Computed values

CsCuTe4 [Pnnm] was studied in r2SCAN+rVV10, where its cell volume per atom equals 36 Å³/atom.

Within PBE, Rb2AcUSe4 [R-3m] is found to have a cell volume per atom of 35 Å³/atom.